Formula	Space group	System	Functional	Total energy per atom referenced to zero strain [meV atom⁻¹]	Mean in-plane stress (negative in compression) [GPa]
orthorhombic BaPdS₂	Cmcm	biaxial ε_∥ = -2%, (001) plane	SevenNet-0 (machine-learned potential)	5.045	-1.637
monoclinic Ti₂CdI₄	C2/m	biaxial ε_∥ = +1.6%, (001) plane	SOGGA	1.748	0.669